Simulation summary

Nd7Se8 [Fm-3m]
functional: r²SCAN+rVV10
density ρ: 6.55 g/cm^3
energy relative to the most stable decomposition products: 0 meV/atom
DOS at EF: 0.36 per eV per atom

Zr2CuGeSi3 [Cmcm]
functional: r2SCAN
density ρ: 5.87 g/cm^3
energy relative to the most stable decomposition products: 24 meV/atom
cohesive energy Ec: 5.31 eV atom⁻¹
DOS at EF: 0.28 per eV per atom

Sc24In7AlS48 [R3]
functional: r2SCAN
density ρ: 3.36 g/cm^3
energy relative to the most stable decomposition products: 49 meV/atom
cohesive energy Ec: 5.04 eV atom⁻¹

Ba4CaTi5O15 [P4/mmm]
functional: r2SCAN
density ρ: 5.69 g/cm^3
energy relative to the most stable decomposition products: 22 meV/atom
cohesive energy Ec: 6.44 eV atom⁻¹